* Se10Ta4W (Cm): r2SCAN+rVV10 Ta 5d orbital occupancy per atom 3.9, W 5d orbital occupancy per atom 5.0, occupied W 5d band centre relative to E_F -2.71 eV, Se 4p orbital occupancy per atom 4.3, occupied Se 4p band centre relative to E_F -3.22 eV
* C40H24N2Ni2O10 (P-1): r2SCAN+rVV10 N 2p orbital occupancy per atom 3.4, occupied N 2p band center relative to the valence band maximum -5.04 eV, H 1s orbital occupancy per atom 0.7, occupied H 1s band center relative to the valence band maximum -6.08 eV, Ni 3d orbital occupancy per atom 8.3, occupied Ni 3d band center relative to the valence band maximum -1.77 eV
* BCuMgRh2 (P4/mmm): r2SCAN Rh 4d orbital occupancy per atom 8.5, occupied Rh 4d band centre relative to E_F -2.43 eV, Cu 3d orbital occupancy per atom 9.7, occupied Cu 3d band centre relative to E_F -3.39 eV, B 2p orbital occupancy per atom 2.6, occupied B 2p band centre relative to E_F -4.61 eV
* MnPtCuGa (F-43m): r2SCAN Ga 4s orbital occupancy per atom 1.3, occupied Ga 4s band centre relative to E_F -7.58 eV, Ga 4p orbital occupancy per atom 2.8, occupied Ga 4p band centre relative to E_F -4.09 eV
* Au5IrSc6 (Cmmm): r2SCAN Sc 3d orbital occupancy per atom 1.9, occupied Sc 3d band centre relative to E_F -2.56 eV, Ir 5d orbital occupancy per atom 8.1, occupied Ir 5d band centre relative to E_F -2.77 eV, Au 5d orbital occupancy per atom 9.6, occupied Au 5d band centre relative to E_F -5.25 eV
* Y9InSi3S21 (R3): r2SCAN Y 4d orbital occupancy per atom 1.7, In 5s orbital occupancy per atom 0.8, occupied In 5s band center relative to the valence band maximum -6.82 eV, In 5p orbital occupancy per atom 1.6, Si 3p orbital occupancy per atom 2.2, S 3p orbital occupancy per atom 4.7
* AuKO2Tl2 (Pnnm): r2SCAN+rVV10 K 3p orbital occupancy per atom 5.9, occupied K 3p band center relative to the valence band maximum -12.87 eV, Tl 6s orbital occupancy per atom 1.6, occupied Tl 6s band center relative to the valence band maximum -4.36 eV, Tl 6p orbital occupancy per atom 1.0, occupied Tl 6p band center relative to the valence band maximum -2.75 eV
* As2BaNi2O8 (R-3): r2SCAN+U Ba 5p orbital occupancy per atom 6.0, occupied Ba 5p band center relative to the valence band maximum -10.59 eV, Ni 3d orbital occupancy per atom 8.2, occupied Ni 3d band center relative to the valence band maximum -2.26 eV, As 4s orbital occupancy per atom 0.5, occupied As 4s band center relative to the valence band maximum -8.73 eV
* Ca2Cl2HgO10Te4 (P-1): r2SCAN Hg 5d orbital occupancy per atom 9.9, occupied Hg 5d band center relative to the valence band maximum -4.77 eV, Te 5s orbital occupancy per atom 1.4, occupied Te 5s band center relative to the valence band maximum -8.16 eV, Te 5p orbital occupancy per atom 1.9, occupied Te 5p band center relative to the valence band maximum -4.09 eV
* CoF6InTl (C2/m): r2SCAN+U Tl 6s orbital occupancy per atom 1.9, occupied Tl 6s band center relative to the valence band maximum -3.59 eV, Tl 6p orbital occupancy per atom 0.3, occupied Tl 6p band center relative to the valence band maximum -3.90 eV, Co 3d orbital occupancy per atom 7.1, occupied Co 3d band center relative to the valence band maximum -2.12 eV
* BiNi2Zr2 (P4/mbm): r2SCAN Zr 4d orbital occupancy per atom 3.1, occupied Zr 4d band centre relative to E_F -2.42 eV, Ni 3d orbital occupancy per atom 8.9, occupied Ni 3d band centre relative to E_F -2.16 eV, Bi 6s orbital occupancy per atom 1.6, occupied Bi 6s band centre relative to E_F -12.08 eV
* Mn2RhPt (I4/mmm): r2SCAN Mn 3d orbital occupancy per atom 5.5, occupied Mn 3d band centre relative to E_F -3.03 eV, Rh 4d orbital occupancy per atom 8.5, occupied Rh 4d band centre relative to E_F -2.33 eV, Pt 5d orbital occupancy per atom 9.1, occupied Pt 5d band centre relative to E_F -3.56 eV
* AgSc2Zn6 (P6/mmm): r2SCAN Sc 3d orbital occupancy per atom 2.3, occupied Sc 3d band centre relative to E_F -1.78 eV, Ag 4d orbital occupancy per atom 9.9, occupied Ag 4d band centre relative to E_F -5.06 eV, Zn 3d orbital occupancy per atom 10, occupied Zn 3d band centre relative to E_F -7.53 eV
* CrV3Se8 (R-3m): r2SCAN+rVV10 Cr 3d orbital occupancy per atom 4.9, occupied Cr 3d band centre relative to E_F -2.09 eV, V 3d orbital occupancy per atom 3.8, occupied V 3d band centre relative to E_F -2.27 eV, Se 4p orbital occupancy per atom 4.4, occupied Se 4p band centre relative to E_F -2.97 eV
* O9P3Pd (P-1): r2SCAN Pd 4d orbital occupancy per atom 8.1, occupied Pd 4d band center relative to the valence band maximum -3.11 eV, P 3p orbital occupancy per atom 1.0, occupied P 3p band center relative to the valence band maximum -6.71 eV, O 2p orbital occupancy per atom 4.8, occupied O 2p band center relative to the valence band maximum -4.23 eV
* CsLiAgCl3 (Cmcm): r2SCAN+rVV10 Cs 5p orbital occupancy per atom 6.0, occupied Cs 5p band center relative to the valence band maximum -7.52 eV, Ag 4d orbital occupancy per atom 9.9, occupied Ag 4d band center relative to the valence band maximum -1.98 eV, Cl 3p orbital occupancy per atom 5.7, occupied Cl 3p band center relative to the valence band maximum -2.59 eV
* C17H12Cl4N2O4 (P-1): r2SCAN+rVV10 C 2p orbital occupancy per atom 2.6, occupied C 2p band center relative to the valence band maximum -5.04 eV, H 1s orbital occupancy per atom 0.6, occupied H 1s band center relative to the valence band maximum -6.68 eV, O 2p orbital occupancy per atom 4.7, occupied O 2p band center relative to the valence band maximum -3.66 eV
* Li4GeIrO6 (C2): r2SCAN O 2p orbital occupancy per atom 5.1, occupied O 2p band center relative to the valence band maximum -4.16 eV
* Ni4GaP (Pmc21): r2SCAN Ni 3d orbital occupancy per atom 8.9, occupied Ni 3d band centre relative to E_F -2.30 eV, Ga 4s orbital occupancy per atom 1.3, occupied Ga 4s band centre relative to E_F -7.73 eV, Ga 4p orbital occupancy per atom 2.6, occupied Ga 4p band centre relative to E_F -4.05 eV
* C8H12N6O6 (P21/c): r2SCAN+rVV10 C 2p orbital occupancy per atom 2.0, occupied C 2p band center relative to the valence band maximum -6.59 eV, H 1s orbital occupancy per atom 0.5, occupied H 1s band center relative to the valence band maximum -8.36 eV, O 2p orbital occupancy per atom 4.6, occupied O 2p band center relative to the valence band maximum -4.10 eV
* 6H-Ba3InO9Ru2: r2SCAN Ba 5p orbital occupancy per atom 5.9, occupied Ba 5p band center relative to the valence band maximum -11.97 eV, In 5s orbital occupancy per atom 0.5, occupied In 5s band center relative to the valence band maximum -7.23 eV, In 5p orbital occupancy per atom 0.7, occupied In 5p band center relative to the valence band maximum -5.05 eV
* Co4Ga3Ge (R3): r2SCAN Co 3d orbital occupancy per atom 7.9, occupied Co 3d band centre relative to E_F -1.74 eV, Ga 4s orbital occupancy per atom 1.1, occupied Ga 4s band centre relative to E_F -6.95 eV, Ga 4p orbital occupancy per atom 2.3, occupied Ga 4p band centre relative to E_F -4.16 eV
* CuRuTaO6 (Pc): r2SCAN+U Cu 3d orbital occupancy per atom 9.1, occupied Cu 3d band center relative to the valence band maximum -3.67 eV, Ru 4d orbital occupancy per atom 5.5, occupied Ru 4d band center relative to the valence band maximum -4.16 eV, Ta 5d orbital occupancy per atom 2.3, occupied Ta 5d band center relative to the valence band maximum -4.41 eV
* Fe4(PO4)3(OH)3 (C2/c): r2SCAN+U Fe 3d orbital occupancy per atom 5.6, occupied Fe 3d band center relative to the valence band maximum -5.72 eV, H 1s orbital occupancy per atom 0.3, occupied H 1s band center relative to the valence band maximum -5.92 eV, P 3p orbital occupancy per atom 1.0, occupied P 3p band center relative to the valence band maximum -5.14 eV
* Fe4Pd5Rh4 (I4/m): r2SCAN Fe 3d orbital occupancy per atom 6.4, occupied Fe 3d band centre relative to E_F -3.64 eV, Rh 4d orbital occupancy per atom 8.3, occupied Rh 4d band centre relative to E_F -2.48 eV, Pd 4d orbital occupancy per atom 9.3, occupied Pd 4d band centre relative to E_F -3.28 eV
* Ba4MnO12Sb3 (Im-3m): r2SCAN+U Sb 5p orbital occupancy per atom 1.1, occupied Sb 5p band centre relative to E_F -7.39 eV, O 2p orbital occupancy per atom 5.1, occupied O 2p band centre relative to E_F -4.88 eV
* InCrSe3 (P21/m): r2SCAN+rVV10 In 5s orbital occupancy per atom 1.0, occupied In 5s band center relative to the valence band maximum -5.98 eV, In 5p orbital occupancy per atom 1.5, Cr 3d orbital occupancy per atom 4.7, occupied Cr 3d band center relative to the valence band maximum -2.18 eV, Se 4p orbital occupancy per atom 4.5
* Mg14CrSn (Amm2): r2SCAN Cr 3d orbital occupancy per atom 5.1, occupied Cr 3d band centre relative to E_F -1.90 eV, Sn 5s orbital occupancy per atom 1.8, occupied Sn 5s band centre relative to E_F -7.55 eV, Sn 5p orbital occupancy per atom 4.0, occupied Sn 5p band centre relative to E_F -3.00 eV
* CaIr2Al9 (I41/amd): r2SCAN Ir 5d orbital occupancy per atom 8.2, occupied Ir 5d band centre relative to E_F -3.81 eV, Al 3p orbital occupancy per atom 2.3, occupied Al 3p band centre relative to E_F -4.37 eV
* AuCoCs2I6 (Fmmm): r2SCAN+U+rVV10 I 5p orbital occupancy per atom 5.5, occupied I 5p band center relative to the valence band maximum -2.02 eV
* AgF6GaK2 (Fm-3m): r2SCAN Ga 4p orbital occupancy per atom 0.5, occupied Ga 4p band center relative to the valence band maximum -5.45 eV, F 2p orbital occupancy per atom 5.7, occupied F 2p band center relative to the valence band maximum -4.01 eV
* AtCd2P (I-42d): r2SCAN+rVV10 Cd 4d orbital occupancy per atom 10, occupied Cd 4d band center relative to the valence band maximum -8.13 eV, P 3p orbital occupancy per atom 4.6, occupied P 3p band center relative to the valence band maximum -1.67 eV, At 6p orbital occupancy per atom 5.6, occupied At 6p band center relative to the valence band maximum -2.29 eV